DFT results

According to GGA-PBEsol, trigonal Al₃AsSb₂ (P3m1, trigonal) has a calculated widest gap near the Fermi level of 0.251 eV and a calculated gap between filled and empty levels of 0.251 eV. According to GGA-PBEsol, the (10-11) surface of SiSn (R-3m) (14.3 Å film, hydrogen-capped) has a distance between the film's outermost nuclei other than H of 13.43 Å and a shortest distance between two atoms other than H of 2.378 Å.